α-AlF3(01-12) with one added AlF3 unit, reaction Al* + 3 F* + 3 Hacac(g) → Al(acac)3(g) + 3 HF(g) at the added Al atom (originally bonded to 5 F), 1.92 nm² cell
functional: HSE06-D3(BJ)//r2SCAN+rVV10
remark: r2SCAN+rVV10 missed its lab check on which materials etch
ΔE_rxn per atom removed (overall reaction): 2.02 eV

a-HfO2 with an areal fluorine density of 6.7×10¹⁴ cm⁻², reaction Hf* + 4 F* + 2 CH4(g) → Hf vacancy + HfF2(CH3)2(g) + 2 HF(g) at a top Hf atom (originally bonded to 5 F and 1 O), surface area of 1.19 nm² per cell
functional: RPBE//r2SCAN+rVV10
remark: r2SCAN+rVV10 missed its lab check on which materials etch; one patch of a glass that a learned potential made; the surface is metastable, as it has a lower form
ΔE_rxn per atom removed (overall reaction): 6.07 eV

β-ZrF4(100) plus one ZrF4 formula unit, reaction Zr* + 4 F* + 3 SiCl4(g) → ZrFCl3(g) + 3 SiFCl3(g) at the added Zr atom (originally bonded to 6 F), surface area of 1.54 nm² per cell
functional: RPBE//r2SCAN+rVV10
remark: r2SCAN+rVV10 missed its lab check on which materials etch
ΔE_rxn per atom removed (overall reaction): -0.87 eV

glassy HfF4, reaction Hf* + 4 F* + Sn(acac)2(g) → Hf vacancy + HfF3(acac)(g) + SnF(acac)(g) at a top Hf atom (originally bonded to 6 F), surface area of 1.39 nm² per cell
functional: RPBE//r2SCAN+rVV10
remark: r2SCAN+rVV10 missed its lab check on which materials etch; one site of one small amorphous model
ΔE_rxn per atom removed (overall reaction): 0.19 eV

ZrF4 in its bulk form (C2/c), etch reaction ZrF4(s) + CH3CN(g) → ZrF4(CH3CN)(g)
functional: RPBE//r2SCAN+rVV10
remark: only r2SCAN+rVV10 has a lab check's verdict
ΔE_rxn per atom removed (overall reaction): -0.09 eV

fluorinated α-Al2O3(0001), with 15.3 F per nm², reaction Al* + 3 F* + 2 Hacnac(g) → Al vacancy + AlF(acnac)2(g) + 2 HF(g) (acnac = 4-iminopent-2-en-2-olate) at a top Al atom (originally bonded to 3 O and 3 F), 1.37 nm² cell
functional: r2SCAN+rVV10
remark: this method missed its lab check on which materials etch
ΔE_rxn per atom removed (overall reaction): 3.96 eV